Computed values

- CuGeAsS [#160]: SevenNet-0 (machine-learned potential) lowest optical phonon at the zone centre (negative if imaginary) 55.43 cm⁻¹
- BiInMg [#216], neutral In vacancy, relative to the pure elements, supercell of 24 atoms: hybrid DFT (HSE06) (remark: doubtful: it includes the strain energy of another functional's geometry) formation energy 0.29 eV
- Ge2SnF8, 2D form: hybrid DFT (HSE06) lattice constant a 7.224 Å, lattice constant b 9.493 Å, height between the outermost atoms 2.667 Å
- L12 CuAu3, Cr at the Au position, x_Cr = 8.33%: hybrid DFT (HSE06) density of states within about 0.4 eV of the Fermi level 0.217 states/eV per atom, spin polarisation near the Fermi level -2.83 %, net spin moment of the cell 4.424 μB, largest spin moment on one atom 4.041 μB
- K2RbTeH [#123], Bi at the Te position, on 1 of 8 sublattice sites: DFT (PBEsol) substitution energy 2.57 eV
- CoRh [#141]: PET-OMat-S (machine-learned potential) (remark: without LO-TO splitting) highest zone-center phonon 237 cm-1
- Zr3AlO [Cmcm]: DFT (r2SCAN) lattice constant a 3.391 Å, lattice constant b 11.43 Å, lattice constant c 8.899 Å
- Pt4Ta3 (110) [#139], slab thickness = 11.9 Å: PET-OMAD-S (machine-learned potential) surface energy 2.05 J/m2
- LaPd2Ga [R-3m], Al substituting for Ga, 1 in 8: MACE-MPA-0 (machine-learned potential) substitution energy -0.19 eV
- Pt5S5Se3Te2 [#156], neutral antisite Pt on the Se sublattice (site 2 of 3), 45-atom supercell: SCAN+rVV10 density of states within about 0.4 eV of the Fermi level 0.256 states/eV per atom
- Sn3Pd2PtY3 (10-10) [#189], slab thickness = 12.9 Å: DFT (r2SCAN) density of states within about 0.2 eV of the Fermi level 0.526 states/eV per atom
- W3GeSi5 [Fmm2], neutral Ge-on-W antisite (next to 3 Ge and 7 Si), 27-atom cell, from the pure elements: hybrid DFT (HSE06) (remark: doubtful: it includes the strain energy of another functional's geometry) formation energy 5.45 eV
- Cu2PSe4 [#121]: SevenNet-l3i5 (machine-learned potential) bulk modulus 34 GPa
- Mo4Sc3 (100) [#139], slab thickness = 6.3 Å: DFT (PBEsol) surface energy 2.34 J/m2
- Sn8CuY4 [#25]: DFT (r2SCAN) lattice constant a 4.325 Å, lattice constant b 4.398 Å, lattice constant c 17.29 Å
- Ir3AgLa2Ge4 [#21], neutral antisite Ge on the Ir sublattice (4-fold site), relative to the pure elements, supercell of 30 atoms: PET-OMAD-S (machine-learned potential) formation energy -0.23 eV
- Ag2Pd5Zr [#139], neutral H interstitial, relative to the pure elements, supercell of 32 atoms: SG4 (remark: doubtful: it includes the strain energy of another functional's geometry) formation energy -0.19 eV
- AlGa2InAs4 [#38], Zn at the Al position, on 1 of 4 sublattice sites: hybrid DFT (HSE06) (remark: doubtful: it includes the strain energy of another functional's geometry) substitution energy 1.30 eV
- MgCd3Se4 [P-43m]: MACE-MPA-0+D3(BJ) (machine-learned potential) formation energy -0.74 eV/atom
- ZnNiPd2Sc4 (11-20) [#166], slab thickness = 9.2 Å: DFT (PBEsol) theoretical band gap 0.00 eV
- Hf2Nb2CN2 [Imm2], (100) surface, 11.0 Å film: DFT (PBEsol) density of states within about 0.2 eV of the Fermi level 0.442 states/eV per atom
- BiAg4Sb [#216], neutral antisite Bi on the Sb sublattice, 48-atom supercell: mBEEF (remark: doubtful) density of states within about 0.4 eV of the Fermi level 0.390 states/eV per atom
- Cu5AgPt4 (101) [#123], slab thickness = 5.4 Å: optPBE-vdW work function 5.07 eV
- Ni4Co4Fe (001) [#139], slab thickness = 6.9 Å: r²SCAN+rVV10 work function 4.72 eV
- InCu6Ag [#187], Pd at the Cu position (site 1 of 2), on 1 of 18 sublattice sites: DFT (r2SCAN) (remark: doubtful) substitution energy -0.58 eV
- rock-salt SnTe [Fm-3m]: hybrid DFT (HSE06) theoretical widest gap near the Fermi level 0.259 eV, theoretical gap between filled and empty levels 0.259 eV [expt.: band gap = 0.3 eV (rock-salt, 0 K, direct)]
- BiAs5Sb2Se4Te8 [Pm]: HSE06+D3 (remark: doubtful: the cells may differ in a second way, such as a distortion that only some of them made, so their differences needn't come from the stated change) energy of mixing from Bi3SbSe2Te4 and As3SbSe2Te4 in the R3m structure 11.12 meV/atom
- MoGeSi (100) [#129], slab thickness = 3.4 Å: DFT (r2SCAN) work function 4.17 eV
- InAuLu [#157]: DFT (r2SCAN) density of states within about 0.4 eV of the Fermi level 0.296 states/eV per atom
- AgY5 [#123]: SevenNet-0 (machine-learned potential) volume 30.0 Å³/atom
- In2ZnTi [#123], Mn at the Ti position, x_Mn = 25%: PBEsol+DMFT largest lasting moment of a d shell in the paramagnet 3.419 μB, largest instantaneous moment of a d shell 3.565 μB
- Hf4AuZn3 [Pmm2], neutral Hf-on-Zn antisite (site 1 of 3), 32-atom cell, from the pure elements: DFT (PBEsol) formation energy 1.30 eV